Simulation summary

crystal & space group & case & theory & remark & result \\
\hline
HfZrGe2O8 & I-4 & -1.5% uniaxial strain along [110], other dimensions held & DFT-PBE & - & average nearest-neighbor distance 1.843 Å; minimum first-shell coordination distance d$_{min}$ of Hf 2.112 Å; first-shell Hf bond distance (max.) 2.269 Å \\
La$_4$FeCo$_3$Si$_4$ & I-42m & - & SevenNet-l3i5 (machine-learned potential) & - & lowest optical phonon frequency at Γ (imaginary shown as negative) 77.98 cm^-1 \\
CoAl$_3$ & Pm-3m & +1.5% uniaxial strain parallel to [111] & DFT (r2SCAN) & - & average volume per atom 13.4 Å³/atom \\
Cs$_2$Ni$_3$CrF$_{12}$ & R-3m & - & PBE+U & - & ΔE$_f$ -2.64 eV atom⁻¹ \\
CaIn$_2$ & P6$_3$/mmc & (0001) biaxial strain, ε = -2.4% & DFT-PBEsol & - & average volume per atom 25.1 Å³/atom \\
NiPt & Pm-3m & - & DFT-PBEsol & - & lattice parameter a 2.945 Å; ρ 16.50 g/cm^3; average nearest-neighbor distance 2.550 Å \\
Nd$_2$PtO$_4$ & Cmmm & in the unit cell of Nd$_2$NiO$_4$ & DFT-PBEsol & - & average nearest-neighbor distance 1.990 Å; mean distance between the platinum site and the 4 closest atoms 1.875 Å \\
ordered Ge$_{0.625}$Si$_{0.375}$ & P3m1 & +1% uniaxial strain parallel to [11-20] & GW (G0W0 from PBE) & - & calculated E$_{gap}$ 0.73 eV \\
AsP & - & nanosheet, under an in-plane biaxial strain of +1.5% & DFT-PBEsol & - & average nearest-neighbor distance 2.303 Å; vertical distance between the top and bottom atoms 2.376 Å; minimum first-shell coordination distance d$_{min}$ of P 2.206 Å; first-shell P bond distance (max.) 2.396 Å \\
Ca3W2O9 & R-3c & - & DFT (LDA) & - & ΔE$_f$ -2.88 eV atom⁻¹ \\
M'-gadolinium orthotantalate & - & - & CHGNet 0.3.0 (machine-learned potential) & - & lowest optical phonon frequency at Γ (imaginary shown as negative) 86.82 cm^-1 \\
ZrSnS$_2$Se$_2$ & Pm & (100) biaxial strain, ε = +1.2% & hybrid DFT (HSE06) & doubtful: so small a gap may close between the k-points & calculated E$_{gap}$ 0.08 eV \\